| formula | symmetry | functional | VB1–VB2 splitting [eV] |
|---|---|---|---|
| C6H4Br2 | P21/c | r²SCAN+rVV10 | 0.00 |
| tetragonal Nd10 S19 | #86 | r²SCAN | 0.00 |
| triclinic Li4 Mo1 O5 | #2 | r²SCAN | 0.05 |
| tetragonal Cu1 Ge1 In1 S4 | #82 | r²SCAN | 0.00 |